PdAl<sub>2</sub> (Fm-3m, No. 225) / GGA-PBEsol / theoretical band gap 0.00 eV
Sr<sub>4</sub>As<sub>2</sub>O (I4/mmm, No. 139) / HSE / theoretical band gap 1.84 eV
ScHI<sub>2</sub> (R3m, No. 160) / HSE / theoretical band gap 2.84 eV
RuTeSe (P2<sub>1</sub>3, No. 198) / r²SCAN / theoretical band gap 0.57 eV
LaCuZnSb<sub>2</sub> (P3m1, No. 156) / HSE / theoretical band gap 0.00 eV
Ba(ClO<sub>2</sub>)<sub>2</sub> (C2/m, No. 12) / DD-r2SCANH with spin-orbit coupling / theoretical band gap 6.47 eV
LiTlMg<sub>2</sub>Te<sub>3</sub> (P3m1, No. 156) / G0W0 with spin-orbit coupling / theoretical band gap 2.47 eV
Ga(NH<sub>2</sub>)F<sub>2</sub> (Imm2, No. 44) / DD-RSH-CAM with spin-orbit coupling / theoretical band gap 9.44 eV
YSeF (P6<sub>3</sub>/mmc, No. 194) / HSE / theoretical band gap 2.71 eV
MgAgAs-type ScAuSn / HSE / theoretical band gap 0.31 eV
Mg<sub>3</sub>As<sub>2</sub> (Pbcn, No. 60), start: r²SCAN / GW (G₀W₀@r2SCAN) / theoretical band gap 1.96 eV [lab value: Mg3As2 (cubic, Ia-3): band gap = 2.6 eV]
K2TeSe2 (Pmmn) / HSE / theoretical band gap 1.59 eV
Hf<sub>3</sub>ZnN (Cmcm, No. 63) / r2SCAN+rVV10 / theoretical band gap 0.00 eV
KZn2ReN4 (I-42m) / HSE / theoretical band gap 1.54 eV
BrF<sub>3</sub> (P2<sub>1</sub>2<sub>1</sub>2<sub>1</sub>, No. 19) / r2SCAN+rVV10 / theoretical band gap 3.33 eV
(NF3)(BrF5) (Cm), start: r²SCAN / GW (G₀W₀@r2SCAN) / theoretical band gap 8.81 eV